Simulation summary

Calculations on an O atom (bonded to 4 In; 2.78 Å from the defect) at an O vacancy (charge +2; the missing O was bonded to 4 In; nearest metals In at 2.2 Å, In at 2.5 Å, In at 2.9 Å, In at 3.0 Å and In at 3.6 Å) in amorphous In2O3 with DFT-r2SCAN (remark: not checked against measurements; a learned potential made the glass; without the cell's charged background, about 0.2 eV higher per unit of positive charge; with the core hole its sign may differ) yield an O 1s BE shift (initial state only) vs. mean O BE of the defect-free film of 0.79 eV and a defect-induced initial-state shift in the O 1s binding energy of the same atom of 0.28 eV.